- Cu2Au2YSr (P-3m1): LDA E_f -0.49 eV atom⁻¹
- GaZn3Mn4Si4 (Amm2): PBEsol cell volume per atom 13.4 Å³ per atom
- MgLaNi2Bi2 (P-3m1): LDA cell volume per atom 20.5 Å³ per atom
- Bi2Rh2SeS (P21): PBEsol (remark: doubtful: the gap is so narrow that the bands may be inverted) reciprocal of the direction-averaged inverse hole effective mass 0.315 m₀
- AlSbSe3 (C2/m), on the lattice of AlAsSe3: r²SCAN+D3(BJ) (remark: without LO-TO splitting) maximum zone-center phonon frequency (no LO-TO splitting) 393 cm-1
- Rh2As2SeS (P21): PBEsol isotropic shear modulus μ (Hill approximation) 94.04 GPa, E_Hill 235.5 GPa, highest Γ-point phonon frequency of the simulation cell 355.6 cm-1, mixing energy relative to RhAsS and RhAsSe in the P213 structure 12.56 meV atom⁻¹, Voigt-Reuss-Hill Poisson ratio ν_VRH 0.252, vL (polycrystal) 6.042 km/s
- TaMo2VSi4 (Pmm2): r²SCAN+D3(BJ)+SOC electronic density of states near the Fermi level (within about 0.2 eV) 0.516 states/eV per atom
- InGeO3 (P-31m): LDA E_f -1.74 eV atom⁻¹
- AgSrAsO4 (Cmcm): LDA average electron effective mass 0.35 m₀
- Cu2RhW (P4/mmm): SG4 cell volume per atom 13.1 Å³ per atom
- AlAu2Mg2 (C2/m): PBEsol cell volume per atom 18.6 Å³ per atom
- ZrHf2Ru (P4mm), on the lattice of ZrTa2Ru: HSE06 electronic density of states near the Fermi level (within about 0.2 eV) 0.716 states/eV per atom, mean Fermi velocity ⟨vF⟩ 4.817 10⁵ m/s
- Zn3Zr2Nb (P4/mmm): HISS computed energy band gap 0.00 eV
- Cu5Sc (P6/mmm): r2SCAN electronic density of states near the Fermi level (within about 0.2 eV) 0.553 states/eV per atom, direction-averaged ωp 5.785 eV, ab-plane unscreened plasma frequency 4.684 eV, Drude ħω_p (c-axis component) 7.518 eV, direction-averaged ρλ 9.368 10⁻¹⁶ Ω m², (ρλ)_ab 12.91 10⁻¹⁶ Ω m²
- ZnAu4In3 (P4/mmm): PBEsol+D3(BJ) (remark: doubtful: it includes the strain energy of another functional's geometry) E_f -0.12 eV atom⁻¹
- CdAgCaSi2 (I-4m2): HSE06 computed energy band gap 0.00 eV
- La2PtCuC (P4/mmm): HISS computed energy band gap 0.00 eV
- Al5CuTi2 (P4/mmm): PET-OMAD-S (machine-learned potential) single-crystal elastic constant C44 75.16 GPa, Voigt-Reuss-Hill Poisson ratio ν_VRH 0.236, vL (polycrystal) 6.907 km/s, vt (polycrystal) 4.060 km/s, ΘD (elastic) 539.5 K
- SnMgSiO5 (Cc): r2SCAN computed minimum direct band gap 3.980 eV
- BiTlS2 (R3m): r2SCAN (remark: without LO-TO splitting) maximum zone-center phonon frequency (no LO-TO splitting) 248 cm-1
- Ni3AgN (Pm-3m), +3% biaxial strain in the (001) plane, other dimensions held: LDA (remark: doubtful) strain energy 29.07 meV atom⁻¹, ⟨σ∥⟩ (tension positive) 13.88 GPa
- CuAgPd (P3m1): HSE06 cell volume per atom 15.0 Å³ per atom
- Mg5S2Te3 (I-4m2), +3.6% [110]/[001] shear strain: r2SCAN strain energy 2.479 meV atom⁻¹, σ_shear 0.769 GPa
- TiYB4 (Pmmm): HSE06 electronic density of states near the Fermi level (within about 0.4 eV) 0.179 states/eV per atom
- Cd6S2Se3Te (P3m1): Stillinger-Weber (force field) isotropic shear modulus μ (Hill approximation) 30.66 GPa, E_Hill 77.14 GPa, single-crystal elastic constant C11 94.14 GPa, single-crystal elastic constant C12 33.33 GPa, single-crystal elastic constant C13 30.32 GPa, single-crystal elastic constant C33 102.2 GPa
- NbW2 (Cmmm): MS2 electronic density of states near the Fermi level (within about 0.2 eV) 0.434 states/eV per atom
- Al3InSb4 (I-42m), +1% isotropic strain within the (100) plane: PBEsol (remark: without LO-TO splitting) maximum zone-center phonon frequency (no LO-TO splitting) 320 cm-1
- Ga4PAsSb2 (R3m), at p = 1.5 GPa: SevenNet-l3i5 (machine-learned potential) (remark: without LO-TO splitting) maximum zone-center phonon frequency (no LO-TO splitting) 338 cm-1
- AgZn2AlTe4 (I-42m): LDA (remark: doubtful: it includes the strain energy of another functional's geometry) E_f -0.33 eV atom⁻¹
- R-Nb2O5 (C2/m): PBEsol E_f -2.70 eV atom⁻¹ [observed: Nb2O5 (monoclinic): formation enthalpy -1897 kJ/mol, or -2.809 eV/atom (298 K)]
- ZnRuMg2 (Imm2): PBEsol cell volume per atom 15.5 Å³ per atom
- GeSiC2 (P-4m2), at 4 GPa: DD-r²SCANH computed minimum direct band gap 2.926 eV